Computed values

According to DFT (r2SCAN), SrZn₅ (space group Cmcm, No. 63) has an ωp of 4.56 eV, an rms band velocity at the Fermi level of 6.59 ×10⁵ m/s, a figure of merit ρ0λ of 16.5 ×10⁻¹⁶ Ω m², a smallest intraband plasma frequency of 4.26 eV, a ħω_p (max) of 4.72 eV and a resistivity × MFP along the best axis of 15.8 ×10⁻¹⁶ Ω m².